Simulation summary

CuAu-type InCuS2, Hf_In defect, on 1 of 8 sublattice sites by r2SCAN+SOC -> substitution energy -0.9 eV
tetragonal HfSrO3 (I4/mcm, tetragonal), Zr_Hf defect, on 1 of 8 sublattice sites by r2SCAN meta-GGA (remark: doubtful) -> substitution energy 0.3 eV
Ga2VNb3C2 (P3m1, trigonal), Al_Ga defect (next to 6 Ga, 3 Nb and 3 V), on 1 of 8 sublattice sites by HSE06 hybrid DFT -> substitution energy 0.1 eV
AuLaGe (P-6m2, hexagonal), As_Ge defect, on 1 of 12 sublattice sites by DFT (PBEsol) -> substitution energy -0.6 eV
ZnAgAu4Mg2 (P4/mmm, tetragonal), Cu_Mg defect (14-fold site), on 1 of 8 sublattice sites by HSE06 hybrid DFT -> substitution energy 1.4 eV
RhLi2K2O4 (C2/m, monoclinic), Se_O defect (3-fold site), on 1 of 16 sublattice sites by DFT (PBEsol) -> substitution energy 2.7 eV
YScAlInN4 (Cm), C substituting for N (next to 2 Al, 1 In, 1 Sc and 2 Y), 1 in 16 by DFT-LDA (remark: doubtful: it includes the strain energy of another functional's geometry) -> substitution energy 4.5 eV
stannite CdCu2GeSe4, Hg_Cd defect, on 1 of 5 sublattice sites by HSE06 hybrid DFT (remark: doubtful: it includes the strain energy of another functional's geometry) -> substitution energy 0.9 eV